First-principles data

When one Ne atom in Y₂Si₂O₇ (amorphous) (at one cell's bottleneck, in a ring of 2 Y, 3 Si and 5 O atoms, centred 1.22 Å from the nearest atom of the undisturbed glass, closest contact Ne to O 2.34 Å, at the transition state) is calculated with r2SCAN+rVV10 (remark: a learned potential made the glass; bonds of the glass change), the q_Bader(Ne) is -0.05 e, the Δr_max of the host atoms is 1.24 Å and the strain energy stored in the glass is 1.33 eV.
We ran r2SCAN+rVV10 on one Ne atom in amorphous Sc2O3 (at one cell's bottleneck, in a ring of 3 Sc and 3 O atoms, centred 1.8 Å from the nearest atom of the undisturbed glass, closest contact Ne to O 2.15 Å, at the transition state) (remark: a learned potential made the glass) and found that its q_Bader(Ne) is -0.07 e, its Δr_max of the host atoms is 0.42 Å and its strain energy stored in the glass is 1.09 eV.